DD-PBE0 on HSE06 geometries run on ferroelectric orthorhombic HfO2, complex of an O interstitial and Hf-site Zr (O_i–Zr_Hf), charge +1, spin 1/2, about C1 symmetry, nucleus: O with 2 Hf at 2.06 to 2.10 Å and 1 Zr at 2.18 Å, 3.4 Å from the atom with the most spin (remark: this charge is never the stable one; the electron may be partly the host's own) finished: isotropic ¹⁷O hyperfine constant A_iso = -4.10 MHz, ¹⁷O dipolar hyperfine coupling T (A∥ = a_iso + 2T) = -4.05 MHz, ¹⁷O C_Q = 1.74 MHz, Voronoi spin population of the atom = 0.022 electrons